Calculated properties

When CdO (space group Fm-3m) is calculated with revTPSS (remark: doubtful), the density of states within about 0.2 eV of the Fermi level is 0.045 states/eV per atom.

When trigonal CGaGeTa (space group P3m1) (with the lattice vectors of GaVCGe) is calculated with PBEsol, the density of states within about 0.2 eV of the Fermi level is 0.386 states/eV per atom.

We ran r²SCAN on L12 LuPt3 (space group Pm-3m) and found that its density of states within about 0.2 eV of the Fermi level is 0.642 states/eV per atom and its mean Fermi velocity is 4.268 10⁵ m/s.

When hcp scandium is calculated with r²SCAN, the density of states within about 0.2 eV of the Fermi level is 1.940 states/eV per atom and the mean Fermi velocity is 2.359 10⁵ m/s.

When trigonal AsAuFP (space group P3m1) is calculated with PBEsol+D3(BJ), the density of states within about 0.2 eV of the Fermi level is 0.599 states/eV per atom and the mean Fermi velocity is 3.693 10⁵ m/s.

We ran PBEsol on cubic intermetallic Au$_2$Zn (space group Fd$\bar{3}$m) and found that its density of states within about 0.2 eV of the Fermi level is 0.351 states/eV per atom.

When β′-AuZn is calculated with vdW-DF, the density of states within about 0.2 eV of the Fermi level is 0.245 states/eV per atom and the mean Fermi velocity is 14.97 10⁵ m/s.

When hexagonal BrMoSb (space group P$\bar{6}$m2) is calculated with r²SCAN+rVV10, the density of states within about 0.2 eV of the Fermi level is 0.902 states/eV per atom.

We ran LDA on sederholmite (nickel monoselenide) and found that its density of states within about 0.2 eV of the Fermi level is 0.654 states/eV per atom and its mean Fermi velocity is 4.098 10⁵ m/s.

We ran revPBE on HfZrN2 (space group P4/mmm) and found that its density of states within about 0.2 eV of the Fermi level is 0.320 states/eV per atom and its mean Fermi velocity is 9.795 10⁵ m/s.

We ran PBE on a 2D sheet of zirconium rhenium selenide (ZrReSe$_4$) (with the lattice vectors of MoReSe$_4$) and found that its density of states within about 0.2 eV of the Fermi level is 0.654 states/eV per atom.

We ran PBEsol on tetragonal V$_2$S$_5$ (vanadium(V) sulfide) (space group I4/mmm) and found that its density of states within about 0.2 eV of the Fermi level is 0.677 states/eV per atom.